| compound | space group | functional | result | observed |
|---|---|---|---|---|
| Sm$_{3}$Li$_{2}$K$_{4}$H$_{10}$ | I4/mmm | PBE | density 2.75 g/cc; density of states at the Fermi energy 0.18 per eV per atom | - |
| FeCa$_{2}$O$_{4}$ | P2$_{1}$/c | r2SCAN+U | density 3.97 g/cc; formation energy with respect to competing phases -2 meV per atom | - |
| phosphine | R3m | r2SCAN+D4 | density 0.87 g/cc | PH3 (phase not stated): density = 0.896 g/cm³ (103 K) |
| Rh$_{3}$La$_{4}$Te$_{4}$ | Imm2 | PBE | density 7.74 g/cc; formation energy with respect to competing phases 19 meV per atom; cohesive energy per atom 5.18 eV/atom; density of states at the Fermi energy 0.87 per eV per atom | - |
| TcW$_{3}$ | Fm$\bar{3}$m | r2SCAN | density 17.38 g/cc; formation energy with respect to competing phases 49 meV per atom; cohesive energy per atom 7.49 eV/atom; density of states at the Fermi energy 0.72 per eV per atom | - |
| Cs3NiCl5 | C2/m | r2SCAN+U | density 3.41 g/cc; formation energy with respect to competing phases 40 meV per atom | - |
| NaVSiO5 | C2/c | r2SCAN | density 3.56 g/cc; formation energy with respect to competing phases 112 meV per atom; cohesive energy per atom 5.66 eV/atom | - |
| B-vanadium pentoxide | - | r2SCAN | density 4.23 g/cc; formation energy with respect to competing phases 47 meV per atom; cohesive energy per atom 5.79 eV/atom | V2O5 (Pmmn): cohesive energy = 5.6292 eV per atom (0 K); V2O5 (rhombic, Pmmn): density = 3.357 g/cm³ (291 K) |
| PdK$_{3}$O$_{2}$ | C2/m | r2SCAN | density 3.24 g/cc; cohesive energy per atom 3.08 eV/atom | - |
| InIr$_{2}$Ce$_{2}$ | P4/mbm | r2SCAN | density 11.89 g/cc; formation energy with respect to competing phases 4 meV per atom; cohesive energy per atom 5.72 eV/atom; density of states at the Fermi energy 1.18 per eV per atom | - |
| ZrYLu$_{2}$N$_{4}$ | P4/mmm | r2SCAN | density 9.20 g/cc; cohesive energy per atom 6.71 eV/atom; density of states at the Fermi energy 0.15 per eV per atom | - |
| InPd$_{2}$Np$_{2}$ | P4/mbm | r2SCAN | density 11.53 g/cc; formation energy with respect to competing phases -109 meV per atom; cohesive energy per atom 4.55 eV/atom; density of states at the Fermi energy 0.54 per eV per atom | - |